Computed values

Calculations on the (010) surface of Th2RhCu2 [Cmcm] with DFT (PBEsol) yield a WF of 3.10 eV.
With r2SCAN meta-GGA, we obtain for the (111) surface of TiFe [Pm-3m] (no spin) a WF of 3.71 eV.
Calculations on the SrY2Rh9 (01-12) surface [R-3m] with r2SCAN meta-GGA yield a WF of 4.06 eV.
Calculations on the (101) surface of B19 MoIr [Pmma] with r2SCAN meta-GGA yield a WF of 4.42 eV.
With r2SCAN meta-GGA, we obtain for the Mn3Pt7Au2 (021) surface [C222_1] a WF of 5.09 eV.
Calculations on the Fe3Al2 (051) surface [Pmmm] with r2SCAN meta-GGA yield a WF of 4.67 eV.
With DFT (PBEsol), we obtain for the (10-14) surface of ZrTiN2 [R-3m] a WF of 2.59 eV.
With r2SCAN meta-GGA, we obtain for the (012) surface of IrPt3Ge4 [P21/m] a WF of 4.90 eV.
With r2SCAN meta-GGA, we obtain for the PtCd (110) surface [P2_13] a WF of 4.37 eV.
With r2SCAN meta-GGA, we obtain for the Y6Pt7Cu (11-20) surface [R-3] a WF of 3.54 eV.
Calculations on the Hf5MoN6 (131) surface [C2/m] with r2SCAN meta-GGA yield a WF of 2.30 eV.
With r2SCAN meta-GGA, we obtain for the Ba2B3C15 (0001) surface [P6_3/mmc] a WF of 2.15 eV.